{"compound": "amorphous indium-gallium oxide (1:1 In:Ga)", "system": "O atom (bonded to 2 In and 1 Ga; to 3 In and 1 Ga without the defect; 2.41 Å from the defect) at an O vacancy (charge +2; the missing O was bonded to 2 In and 1 Ga; nearest metals Ga at 2.5 Å, In at 2.5 Å, In at 2.6 Å, Ga at 2.7 Å and In at 3.4 Å)", "method": "DFT (r2SCAN)", "remark": "not checked against measurements; a learned potential made the glass; without the cell's charged background, about 0.2 eV higher per unit of positive charge; with the core hole its sign may differ", "initial-state O 1s core-level shift (CLS) from the mean O binding energy in the defect-free film [eV]": 0.33, "O 1s BE shift (initial state only, same atom, defective minus pristine) [eV]": -0.46}
{"compound": "amorphous indium gallium zinc oxide with an atomic ratio of In:Ga:Zn = 2:2:1", "system": "O atom (bonded to 3 In; 3.31 Å from the defect) at interstitial H (charge -1; as a hydroxyl; nearest metals In at 2.6 Å, In at 2.8 Å, In at 2.9 Å, Ga at 3.0 Å and In at 3.1 Å)", "method": "DFT (r2SCAN)", "remark": "not checked against measurements; a learned potential made the glass; the structure isn't a minimum in HSE06; metals trap two of the electrons, and in HSE06 such forms are almost never as stable as charge +1; includes a lasting rearrangement of the glass; without the cell's charged background, about 0.2 eV higher per unit of positive charge; with the core hole its sign may differ", "initial-state O 1s core-level shift (CLS) from the mean O binding energy in the defect-free film [eV]": -0.38, "O 1s BE shift (initial state only, same atom, defective minus pristine) [eV]": -0.10}
{"compound": "amorphous InGaZnO4 of low density (5.24 g/cm³)", "system": "O atom (bonded to 2 In and 1 Ga; 3.68 Å from the defect) at an O vacancy (charge +2; the missing O was bonded to 1 In, 1 Ga and 1 Zn; nearest metals In at 2.6 Å, Zn at 2.9 Å and Zn at 3.4 Å)", "method": "DFT (r2SCAN)", "remark": "not checked against measurements; a learned potential made the glass; includes a lasting rearrangement of the glass; without the cell's charged background, about 0.2 eV higher per unit of positive charge; with the core hole its sign may differ", "initial-state O 1s core-level shift (CLS) from the mean O binding energy in the defect-free film [eV]": 0.40, "O 1s BE shift (initial state only, same atom, defective minus pristine) [eV]": 0.05}
{"compound": "amorphous indium gallium zinc oxide with an atomic ratio of In:Ga:Zn = 1:1:2", "system": "O atom (neighbours In at 2.13 Å (which has 5 O), In at 2.21 Å (5 O), In at 2.23 Å (6 O), In at 2.27 Å (6 O); 2.52 Å from the defect) at interstitial H (charge -1; as H on metal; nearest metals Zn at 1.5 Å, In at 2.0 Å, In at 3.3 Å, Zn at 3.6 Å and In at 3.7 Å)", "method": "DFT (r2SCAN)", "remark": "not checked against measurements; a learned potential made the glass; usually not the lowest form at this charge; includes a lasting rearrangement of the glass; without the cell's charged background, about 0.2 eV higher per unit of positive charge; with the core hole its sign may differ", "initial-state O 1s core-level shift (CLS) from the mean O binding energy in the defect-free film [eV]": -0.56, "O 1s BE shift (initial state only, same atom, defective minus pristine) [eV]": -0.62}
{"compound": "amorphous indium gallium zinc oxide with an atomic ratio of In:Ga:Zn = 4:2:3", "system": "O atom (bonded to 2 In, 1 Ga and 1 Zn; 3.47 Å from the defect) at interstitial H (charge -1; as a hydroxyl; nearest metals In at 2.6 Å, In at 2.7 Å, In at 2.8 Å, In at 2.8 Å and Zn at 3.1 Å)", "method": "DFT (r2SCAN)", "remark": "not checked against measurements; a learned potential made the glass; it may ionize in a larger cell; metals trap two of the electrons, and in HSE06 such forms are almost never as stable as charge +1; includes a lasting rearrangement of the glass; without the cell's charged background, about 0.2 eV higher per unit of positive charge; with the core hole its sign may differ", "initial-state O 1s core-level shift (CLS) from the mean O binding energy in the defect-free film [eV]": 0.49, "O 1s BE shift (initial state only, same atom, defective minus pristine) [eV]": -0.04}
{"compound": "amorphous indium gallium zinc oxide with an atomic ratio of In:Ga:Zn = 2:3:1", "system": "O atom (bonded to 1 In and 2 Ga; 3.78 Å from the defect) at interstitial H (charge -1; as H on metal; nearest metals Zn at 1.6 Å, Ga at 2.6 Å, Ga at 2.7 Å, Ga at 3.1 Å and Ga at 3.1 Å)", "method": "DFT (r2SCAN)", "remark": "not checked against measurements; a learned potential made the glass; usually not the lowest form at this charge; without the cell's charged background, about 0.2 eV higher per unit of positive charge; with the core hole its sign may differ", "initial-state O 1s core-level shift (CLS) from the mean O binding energy in the defect-free film [eV]": 0.29, "O 1s BE shift (initial state only, same atom, defective minus pristine) [eV]": -0.15}
{"compound": "amorphous In-Ga-Zn oxide (In:Ga:Zn = 10:1:1)", "system": "O atom (bonded to 3 In; to 4 In without the defect; 2.59 Å from the defect) at interstitial H (charge -1; as a hydroxyl; nearest metals Zn at 2.5 Å, In at 2.6 Å, In at 2.7 Å, In at 3.4 Å and In at 3.6 Å)", "method": "DFT (r2SCAN)", "remark": "not checked against measurements; a learned potential made the glass; it may ionize in a larger cell; metals trap two of the electrons, and in HSE06 such forms are almost never as stable as charge +1; includes a lasting rearrangement of the glass; without the cell's charged background, about 0.2 eV higher per unit of positive charge; with the core hole its sign may differ", "initial-state O 1s core-level shift (CLS) from the mean O binding energy in the defect-free film [eV]": -0.10, "O 1s BE shift (initial state only, same atom, defective minus pristine) [eV]": -0.50}
{"compound": "amorphous In-Ga-Zn oxide (In:Ga:Zn = 3:1:2)", "system": "O atom (bonded to 2 In and 1 Zn; to 2 In and 2 Zn without the defect; 3.04 Å from the defect) at interstitial H (charge -1; as H on metal; nearest metals Zn at 1.7 Å, Ga at 1.8 Å, In at 2.6 Å, Ga at 3.2 Å and Zn at 3.2 Å)", "method": "DFT (r2SCAN)", "remark": "not checked against measurements; a learned potential made the glass; usually not the lowest form at this charge; without the cell's charged background, about 0.2 eV higher per unit of positive charge; with the core hole its sign may differ", "initial-state O 1s core-level shift (CLS) from the mean O binding energy in the defect-free film [eV]": -0.19, "O 1s BE shift (initial state only, same atom, defective minus pristine) [eV]": -0.16}
{"compound": "amorphous indium gallium zinc oxide with an atomic ratio of In:Ga:Zn = 1:3:6", "system": "O atom (bonded to 2 Ga and 1 Zn; 2.93 Å from the defect) at an O vacancy holding one H (charge +1; as H on metal; the missing O was bonded to 1 Ga and 3 Zn; nearest metals Ga at 1.7 Å, Zn at 2.1 Å, Zn at 2.4 Å, Zn at 2.8 Å and Zn at 3.3 Å)", "method": "DFT (r2SCAN)", "remark": "not checked against measurements; a learned potential made the glass; without the cell's charged background, about 0.2 eV higher per unit of positive charge; with the core hole its sign may differ", "initial-state O 1s core-level shift (CLS) from the mean O binding energy in the defect-free film [eV]": 0.35, "O 1s BE shift (initial state only, same atom, defective minus pristine) [eV]": 0.06}
{"compound": "amorphous indium-zinc oxide (1:5 In:Zn)", "system": "O atom (bonded to 1 In and 3 Zn; 3.65 Å from the defect) at interstitial H (charge +1; as a hydroxyl; nearest metals Zn at 2.4 Å, Zn at 2.5 Å, Zn at 2.5 Å, Zn at 2.6 Å and Zn at 2.7 Å)", "method": "DFT (r2SCAN)", "remark": "not checked against measurements; a learned potential made the glass; includes a lasting rearrangement of the glass; without the cell's charged background, about 0.2 eV higher per unit of positive charge; with the core hole its sign may differ", "initial-state O 1s core-level shift (CLS) from the mean O binding energy in the defect-free film [eV]": -0.04, "O 1s BE shift (initial state only, same atom, defective minus pristine) [eV]": 0.10}
{"compound": "amorphous indium-gallium oxide (3:1 In:Ga)", "system": "O atom (bonded to 4 In; 2.86 Å from the defect) at interstitial H (charge +1; as a hydroxyl; nearest metals Ga at 2.3 Å, In at 2.6 Å, In at 2.8 Å, In at 3.0 Å and In at 3.0 Å)", "method": "DFT (r2SCAN)", "remark": "not checked against measurements; a learned potential made the glass; without the cell's charged background, about 0.2 eV higher per unit of positive charge; with the core hole its sign may differ", "initial-state O 1s core-level shift (CLS) from the mean O binding energy in the defect-free film [eV]": -0.06, "O 1s BE shift (initial state only, same atom, defective minus pristine) [eV]": 0.10}
{"compound": "amorphous indium-zinc oxide (1:3 In:Zn)", "system": "O atom (bonded to 1 In and 3 Zn; 3.11 Å from the defect) at an O vacancy holding one H (charge +1; as H on metal; the missing O was bonded to 1 In and 3 Zn; nearest metals Zn at 1.9 Å, Zn at 2.0 Å, In at 2.3 Å, Zn at 2.4 Å and Zn at 3.1 Å)", "method": "DFT (r2SCAN)", "remark": "not checked against measurements; a learned potential made the glass; without the cell's charged background, about 0.2 eV higher per unit of positive charge; with the core hole its sign may differ", "initial-state O 1s core-level shift (CLS) from the mean O binding energy in the defect-free film [eV]": -0.17, "O 1s BE shift (initial state only, same atom, defective minus pristine) [eV]": 0.01}
{"compound": "amorphous indium-gallium oxide (2:1 In:Ga)", "system": "O atom (bonded to 2 In and 1 Ga; 3.39 Å from the defect) at an O vacancy holding one H (charge +1; as H on metal; the missing O was bonded to 1 In and 2 Ga; nearest metals Ga at 2.1 Å, Ga at 2.5 Å, In at 3.1 Å, Ga at 3.2 Å and Ga at 3.6 Å)", "method": "DFT (r2SCAN)", "remark": "not checked against measurements; a learned potential made the glass; without the cell's charged background, about 0.2 eV higher per unit of positive charge; with the core hole its sign may differ", "initial-state O 1s core-level shift (CLS) from the mean O binding energy in the defect-free film [eV]": -0.20, "O 1s BE shift (initial state only, same atom, defective minus pristine) [eV]": -0.01}
{"compound": "amorphous indium gallium zinc oxide with an atomic ratio of In:Ga:Zn = 2:1:2", "system": "O atom (bonded to 3 In and 1 Ga; 3.66 Å from the defect) at an O vacancy holding two H (charge +2; as one H on metal and a hydroxyl; the missing O was bonded to 2 In, 1 Ga and 1 Zn; nearest metals Zn at 1.9 Å, In at 2.2 Å, Ga at 2.4 Å, In at 2.6 Å and Zn at 3.2 Å)", "method": "DFT (r2SCAN)", "remark": "not checked against measurements; a learned potential made the glass; without the cell's charged background, about 0.2 eV higher per unit of positive charge; with the core hole its sign may differ", "initial-state O 1s core-level shift (CLS) from the mean O binding energy in the defect-free film [eV]": 0.18, "O 1s BE shift (initial state only, same atom, defective minus pristine) [eV]": 0.00}
{"compound": "non-crystalline In2O3", "system": "O atom (bonded to 3 In; 3.96 Å from the defect) at interstitial H (charge -1; as a hydroxyl; nearest metals In at 2.6 Å, In at 2.7 Å, In at 3.0 Å, In at 3.1 Å and In at 3.2 Å)", "method": "DFT (r2SCAN)", "remark": "not checked against measurements; a learned potential made the glass; it may ionize in a larger cell; metals trap two of the electrons, and in HSE06 such forms are almost never as stable as charge +1; includes a lasting rearrangement of the glass; without the cell's charged background, about 0.2 eV higher per unit of positive charge; with the core hole its sign may differ", "initial-state O 1s core-level shift (CLS) from the mean O binding energy in the defect-free film [eV]": -0.50, "O 1s BE shift (initial state only, same atom, defective minus pristine) [eV]": -0.12}
{"compound": "amorphous In-Ga-Zn oxide (In:Ga:Zn = 1:1:4)", "system": "O atom (bonded to 1 In and 3 Zn; 2.80 Å from the defect) at an O vacancy holding one H (charge +1; as H on metal; the missing O was bonded to 1 In and 3 Zn; nearest metals Zn at 1.7 Å, Zn at 1.9 Å, In at 2.2 Å, Zn at 2.5 Å and Ga at 3.6 Å)", "method": "DFT (r2SCAN)", "remark": "not checked against measurements; a learned potential made the glass; without the cell's charged background, about 0.2 eV higher per unit of positive charge; with the core hole its sign may differ", "initial-state O 1s core-level shift (CLS) from the mean O binding energy in the defect-free film [eV]": 0.55, "O 1s BE shift (initial state only, same atom, defective minus pristine) [eV]": 0.49}
{"compound": "non-crystalline Ga2O3", "system": "O atom (bonded to 3 Ga; 2.32 Å from the defect) at an O vacancy holding one H (charge -1; as H on metal; the missing O was bonded to 4 Ga; nearest metals Ga at 1.2 Å, Ga at 1.5 Å, Ga at 3.2 Å, Ga at 3.4 Å and Ga at 3.4 Å)", "method": "DFT (r2SCAN)", "remark": "not checked against measurements; a learned potential made the glass; metals trap two of the electrons, and in HSE06 such forms are almost never as stable as charge +1; without the cell's charged background, about 0.2 eV higher per unit of positive charge; with the core hole its sign may differ", "initial-state O 1s core-level shift (CLS) from the mean O binding energy in the defect-free film [eV]": 0.14, "O 1s BE shift (initial state only, same atom, defective minus pristine) [eV]": -0.17}
{"compound": "amorphous Ga-Zn oxide (Ga:Zn = 1:1)", "system": "O atom (bonded to 1 Ga and 2 Zn; 3.83 Å from the defect) at interstitial H (charge +1; as a hydroxyl; nearest metals Ga at 2.4 Å, Ga at 2.6 Å, Zn at 2.6 Å, Zn at 2.6 Å and Zn at 2.6 Å)", "method": "DFT (r2SCAN)", "remark": "not checked against measurements; a learned potential made the glass; includes a lasting rearrangement of the glass; without the cell's charged background, about 0.2 eV higher per unit of positive charge; with the core hole its sign may differ", "initial-state O 1s core-level shift (CLS) from the mean O binding energy in the defect-free film [eV]": -0.38, "O 1s BE shift (initial state only, same atom, defective minus pristine) [eV]": -0.01}
{"compound": "amorphous In-Ga-Zn oxide (In:Ga:Zn = 3:1:1)", "system": "O atom (bonded to 2 In, 1 Ga and 1 Zn; 3.69 Å from the defect) at interstitial H (charge -1; as a hydroxyl; nearest metals Zn at 2.3 Å, Zn at 2.4 Å, Ga at 2.5 Å, Ga at 2.6 Å and In at 2.6 Å)", "method": "DFT (r2SCAN)", "remark": "not checked against measurements; a learned potential made the glass; it may ionize in a larger cell; metals trap two of the electrons, and in HSE06 such forms are almost never as stable as charge +1; without the cell's charged background, about 0.2 eV higher per unit of positive charge; with the core hole its sign may differ", "initial-state O 1s core-level shift (CLS) from the mean O binding energy in the defect-free film [eV]": 0.54, "O 1s BE shift (initial state only, same atom, defective minus pristine) [eV]": 0.02}
{"compound": "amorphous In-Ga-Zn oxide (In:Ga:Zn = 4:1:1)", "system": "O atom (bonded to 2 In and 2 Zn; 2.93 Å from the defect) at interstitial H (charge -1; as H on metal; nearest metals In at 1.7 Å, In at 2.1 Å, In at 3.1 Å, Ga at 3.2 Å and Ga at 3.4 Å)", "method": "DFT (r2SCAN)", "remark": "not checked against measurements; a learned potential made the glass; usually not the lowest form at this charge; without the cell's charged background, about 0.2 eV higher per unit of positive charge; with the core hole its sign may differ", "initial-state O 1s core-level shift (CLS) from the mean O binding energy in the defect-free film [eV]": -0.17, "O 1s BE shift (initial state only, same atom, defective minus pristine) [eV]": -0.21}
{"compound": "amorphous Ga-Zn oxide (Ga:Zn = 1:2)", "system": "O atom (bonded to 4 Zn; 3.57 Å from the defect) at interstitial H (charge -1; as a hydroxyl; nearest metals Zn at 2.4 Å, Ga at 2.5 Å, Zn at 2.5 Å, Zn at 2.5 Å and Ga at 3.0 Å)", "method": "DFT (r2SCAN)", "remark": "not checked against measurements; a learned potential made the glass; metals trap two of the electrons, and in HSE06 such forms are almost never as stable as charge +1; without the cell's charged background, about 0.2 eV higher per unit of positive charge; with the core hole its sign may differ", "initial-state O 1s core-level shift (CLS) from the mean O binding energy in the defect-free film [eV]": -0.31, "O 1s BE shift (initial state only, same atom, defective minus pristine) [eV]": -0.10}
{"compound": "amorphous indium gallium zinc oxide with an atomic ratio of In:Ga:Zn = 1:3:2", "system": "O atom (neighbours Ga at 1.82 Å (which has 4 O), Ga at 1.83 Å (4 O), Zn at 2.06 Å (4 O); 3.9 Å from the defect) at an O vacancy (charge 0; the missing O was bonded to 1 In, 1 Ga and 1 Zn; nearest metals Zn at 1.7 Å, In at 2.0 Å, Ga at 2.6 Å, Zn at 3.2 Å and Ga at 3.6 Å)", "method": "DFT (r2SCAN)", "remark": "not checked against measurements; a learned potential made the glass; with the core hole its sign may differ", "initial-state O 1s core-level shift (CLS) from the mean O binding energy in the defect-free film [eV]": -0.16, "O 1s BE shift (initial state only, same atom, defective minus pristine) [eV]": -0.46}
{"compound": "amorphous indium-gallium oxide (1:5 In:Ga)", "system": "O atom (bonded to 3 Ga; 3.16 Å from the defect) at an O vacancy holding one H (charge -1; as H on metal; the missing O was bonded to 3 Ga; nearest metals Ga at 1.8 Å, Ga at 1.9 Å, Ga at 2.2 Å, Ga at 3.3 Å and Ga at 3.9 Å)", "method": "DFT (r2SCAN)", "remark": "not checked against measurements; a learned potential made the glass; metals trap two of the electrons, and in HSE06 such forms are almost never as stable as charge +1; without the cell's charged background, about 0.2 eV higher per unit of positive charge; with the core hole its sign may differ", "initial-state O 1s core-level shift (CLS) from the mean O binding energy in the defect-free film [eV]": -0.30, "O 1s BE shift (initial state only, same atom, defective minus pristine) [eV]": 0.06}
{"compound": "amorphous gallium-zinc oxide (2:1 Ga:Zn)", "system": "O atom (bonded to 2 Ga and 2 Zn; 3.50 Å from the defect) at an O vacancy (charge +2; the missing O was bonded to 3 Ga; nearest metals Ga at 2.4 Å, Ga at 2.5 Å, Ga at 2.6 Å, Ga at 2.8 Å and Zn at 3.0 Å)", "method": "DFT (r2SCAN)", "remark": "not checked against measurements; a learned potential made the glass; includes a lasting rearrangement of the glass; without the cell's charged background, about 0.2 eV higher per unit of positive charge; with the core hole its sign may differ", "initial-state O 1s core-level shift (CLS) from the mean O binding energy in the defect-free film [eV]": 0.02, "O 1s BE shift (initial state only, same atom, defective minus pristine) [eV]": -0.07}